{"formula": "InGaZnO4 in the amorphous state", "case": "O atom (bonded to 2 In and 1 Ga; to 2 In, 1 Ga and 1 Zn without the defect; 2.95 Å from the defect) at an O vacancy (charge 0; the missing O was bonded to 2 Ga and 1 Zn; nearest metals Ga at 1.1 Å, Zn at 2.1 Å, Ga at 2.8 Å, Ga at 3.0 Å and Ga at 3.2 Å)", "xc": "HSE06 on r2SCAN geometries", "remark": "such values missed their lab check; a learned potential made the glass", "NQCC C_Q for ¹⁷O [MHz]": 3.67}